DFT results

Compound & Symmetry & Functional & Electron effective mass [m₀] \\
\hline
monoclinic C4H14Cl4HgN2 & P21/c & r²SCAN+rVV10 & 1.10 \\
monoclinic Ag2Ga2GeO6 & C2/m & r²SCAN & 0.41 \\
monoclinic CsLaCuO3 & C2/m & r²SCAN & 1.90 \\
orthorhombic Co2PaReO8 & Cmmm & r²SCAN+U & 2.10 \\
La2(C4O4)(SO4)2·4H2O & P21/c & r²SCAN+rVV10 & 14.00 \\
monoclinic Sr2AgMoO6 & P21/c & r²SCAN & 0.98 \\
HgCd2Te2Se & Cmc21 & r²SCAN+rVV10 & 0.07 \\
monoclinic Rb2NdErTe4 & P2/m & r²SCAN+rVV10 & 0.52 \\